First-principles data

[PET-OMat-S+D3(BJ) (machine-learned potential)] C16H8N2 (space group P-1, No. 2), under 3 GPa (remark: without LO-TO splitting): highest phonon wavenumber at q = 0 (without LO–TO splitting) = 3180 cm-1
[rSCAN] Ta4VPd intermetallic (space group Amm2, No. 38): calculated electronic band gap = 0.00 eV
[r²SCAN] Hf2Pt3Mn3 intermetallic (space group Pmmm, No. 47): electronic DOS in a window of about ±0.2 eV centered on the Fermi energy = 0.366 states/eV per atom, spin polarization ratio near the Fermi energy = -73.07 %, maximum spin magnetic moment on a single atom = 3.452 Bohr magnetons
[r²SCAN] TiIr3Ga2 intermetallic (space group P4/mmm, No. 123), under 5 GPa: electronic DOS in a window of about ±0.2 eV centered on the Fermi energy = 0.319 states/eV per atom, G_VRH = 105.3 GPa, isotropic Young's modulus in the Voigt–Reuss–Hill (VRH) scheme = 279.7 GPa, C13 = 218.8 GPa, C33 = 368.2 GPa, C44 = 107.4 GPa